DFT results

the gas-phase reaction [V(OMe)4]2 → 2 V(OMe)4
functional: r²SCAN-D4//PBE0-D3(BJ)
remark: not checked against measurements; a ground state's spin is unsure
298 K dissociation enthalpy: 103.6 kJ/mol

the gas-phase reaction [Sc(NCO)3]2 → 2 Sc(NCO)3
functional: CCSD(T)//PBE0-D3(BJ)
remark: not checked against measurements
298 K dissociation enthalpy: 242.9 kJ/mol

the gas-phase reaction [Zn(NiPr2)2]2 → 2 Zn(NiPr2)2
functional: r²SCAN-D4//PBE0-D3(BJ)
remark: not checked against measurements
298 K dissociation enthalpy: 67.4 kJ/mol

gas-phase reaction [BaI2]2 → 2 BaI2
functional: ωB97M-V//PBE0-D3(BJ)
remark: not checked against measurements
298 K dissociation enthalpy: 220.2 kJ/mol
G(products) − G(reactants) at 298 K and 1 bar: 163 kJ/mol
G(products) − G(reactants) at 500 K and 1 bar: 120 kJ/mol
G(products) − G(reactants) at 700 K and 1 bar: 77 kJ/mol